DFT-r2SCAN predicts that ZrPd3Si2 (space group P6/mmm) has a formation energy from the elements of -0.6 eV atom⁻¹.
TPSS predicts that B4P2BiSb (space group P-4m2) has a formation energy from the elements of 0.3 eV atom⁻¹.
DFT (LDA) predicts that vanadium digermanide (space group I4/mmm) has a formation energy from the elements of -0.2 eV atom⁻¹.
MACE-MPA-0 (machine-learned potential) predicts that Ti6Al2O (space group P-3m1) has a formation energy from the elements of -0.9 eV atom⁻¹.